Simulation summary

Task: estimate the DD-r2SCAN result for a B substitutional on Si in 4H-SiC (in its lowest form at each charge) (remark: not checked against measurements).
Answer: lowest principal value of the elastic dipole (positive if it expands the crystal) (charge 0) -8.3 eV, middle principal value of the elastic dipole (positive if it expands the crystal) (charge 0) -7.3 eV and highest principal value of the elastic dipole (positive if it expands the crystal) (charge 0) -1.7 eV

Q: What does r2SCAN + defect scattering theory give for a P substitutional on Si in NiSi₂ in Fm-3m (remark: not checked against measurements; the real crystal may never be dilute in its defects)?
A: The residual resistivity in the dilute limit is 4.14 μΩ cm per at.%.

Q: What does LC-ωPBE + transition-state theory with a kT/h prefactor give for a Si dangling bond (backed by three Si) near the interface of HfSiO4 on Si(001) (0.6 Å into the Si from interface 1, the upper (001) face of Si against HfSiO4, total charge 0, reaction: Si• + H2O → Si-OH + H) (remark: one path at one site in one model; the released atom ends up bonded, not free; an end point may not be fully relaxed; more than one step, with one saddle converged; the path dips below its end; the products have a lower arrangement; not checked against measurements)?
A: The log10 of the zero-point-corrected reverse rate per second (at 125 °C) is 3.8 and the log10 of the zero-point-corrected reverse rate per second (at 400 °C) is 7.8.

Q: What does r2SCAN+rVV10 give for wurtzite Al₀.₆₇Sc₀.₃₃N(0001) sandwiched between short-circuited N-terminated WN(0001) electrodes (8 cation planes thick, ordered alloy with zigzag chains of the rarer cation, NiAs-type WN strained to fit the film, abrupt single-domain model) (remark: not checked against measurements; an electrode reconstructed; a band edge is near the Fermi level in r2SCAN+rVV10, so carriers may spill into the film)?
A: The out-of-plane electric field in the film (negative if it opposes the polarization) is 2.2 MV/cm.

Q: What does r2SCAN+rVV10 give for a free-standing rutile (P42/mnm) TiO₂(001) slab with 10 cation layers (bare) (remark: not checked against measurements)?
A: The effective coordination number in cation layer 1 (counted from the surface, mean of both faces) is 3.9, the effective coordination number in cation layer 2 (counted from the surface, mean of both faces) is 4.8, the effective coordination number in cation layer 3 (counted from the surface, mean of both faces) is 5.2, the effective coordination number in cation layer 4 (counted from the surface, mean of both faces) is 5.4 and the effective coordination number in cation layer 5 (counted from the surface, mean of both faces) is 5.5.

Q: What does r2SCAN on r2SCAN+rVV10 geometries give for one CO molecule in Si₂₂C₂₂O₃₃H₆₆ model of organosilicate glass (SiCOH) with a methyl-to-silicon ratio of 1 (at one cell's bottleneck, centred 1.76 Å from the nearest atom of the undisturbed glass, closest contact O to H 2.34 Å) (remark: not checked against measurements; the glass is a bond-switching model)?
A: The barrier to permeation (highest point of the easiest path through the glass, relative to the free gas) is 0.37 eV and the barrier to diffusion (highest point of the easiest path through the glass, relative to the lowest site) is 0.42 eV.

Task: estimate the HSE06 on r2SCAN geometries result for an O atom (bonded to 1 In, 1 Ga and 1 Zn; 3.53 Å from the defect) at an O vacancy holding one H (charge -1; as H on metal; the missing O was bonded to 2 In and 1 Ga; nearest metals Ga at 1.8 Å, In at 2.2 Å, In at 2.2 Å, Ga at 3.4 Å and In at 3.5 Å) in amorphous phase of In-Ga-Zn-O with 2:3:1 cation stoichiometry (remark: such values missed their lab check; a learned potential made the glass; it may ionize in a larger cell; metals trap two of the electrons, and in HSE06 such forms are almost never as stable as charge +1; includes a lasting rearrangement of the glass; the sign means little, as η is near 1).
Answer: quadrupole coupling C_Q of ¹⁷O 4.09 MHz

Task: estimate the r2SCAN on HSE06 geometries result for a complex of an Al substitutional on Si and a B substitutional on Si in quartz (SiO₂) in P3₂21 (charge -1, spin 1/2, about C1 symmetry, nucleus: O with 1 Si at 1.57 Å and 1 Al at 1.70 Å, 2.84 Å from the atom with the most spin) (remark: HSE06, which gave the structure, may spread the hole too far).
Answer: quadrupole coupling eQVzz/h of ¹⁷O -3.34 MHz and net spin on the atom (in its Voronoi cell) 0.038 electrons

Task: estimate the transition-state theory on r2SCAN+rVV10 result for the reaction O-H* + SiMe3(NMe2) → O-SiMe3* + HNMe2 (first ligand exchange) on hydroxylated α-Al2O3(0001), with 5.1 terminal OH and 5.1 bridging OH per nm² (1.37 nm² cell) (remark: this method missed its lab check on barriers).
Answer: log10 of the rate constant of crossing the barrier in s⁻¹ (from the adsorbed state, 100 °C) 2.9, log10 of the rate constant of crossing the barrier in s⁻¹ (from the adsorbed state, 200 °C) 4.9, log10 of the rate constant of crossing the barrier in s⁻¹ (from the adsorbed state, 300 °C) 6.3 and log10 of the rate constant of crossing the barrier in s⁻¹ (from the adsorbed state, 400 °C) 7.2

Task: estimate the HSE06 on r2SCAN geometries result for an ordered alloy formed by replacing 1 out of every 8 Al atoms with Fe in AlN in P6₃mc (wurtzite structure, neutral Al7FeN8 cell of symmetry P3m1, in tension along [0001], other stresses relaxed) (remark: on a coarse k-mesh that may miss the band edges).
Answer: band gap (from the highest filled to the lowest empty level, so zero if the guest adds carriers, at r2SCAN's highest stress) 2.81 eV

Task: estimate the r²SCAN result for H interstitial in an amorphous In-Ga mixed oxide (In:Ga = 3:1 by moles of metal) (charge -1, with H bonded to In at 1.80 Å, In at 1.92 Å, and 2.48 Å from the nearest O) (remark: a learned potential made the glass; this method's wavenumbers just missed their lab check).
Answer: highest harmonic wavenumber of H 1689 cm-1 and Bader charge of H -0.43 e

Q: What does r²SCAN give for a Ga atom (bonded to 4 O at 1.80 to 1.86 Å) in amorphous phase of In-Ga-Zn-O with 1:2:1 cation stoichiometry (defect-free, quenched sample 1) (remark: such values missed their lab check; a learned potential made the glass)?
A: The quadrupole coupling C_Q of ⁷¹Ga is -10.4 MHz and the field-gradient asymmetry η is 0.80.